[PBEsol on r2SCAN geometries] TiAl3 in I4/mmm, dissolved Zr, rich limits set by the pure elements or spontaneous vacancies, ignoring other compounds (remark: the same calculation in r2SCAN missed its lab check; this route is in doubt): Ti-rich equilibrium activation enthalpy of diffusion via V_Al, with its most stable site as the zero of energy = 3.07 eV, Q (V_Al mechanism, equilibrium, Al-rich, from the most stable site) = 5.77 eV